DFT results

Crystal & Symmetry & Case & Theory & Density of states within about 0.4 eV of the Fermi energy [states/eV per atom] \\
\hline
Sc$_{2}$PdAu & P4/mmm & substitutional Hf impurity at the Sc site, substitution level 1/16 & DFT (r2SCAN) & 0.701 \\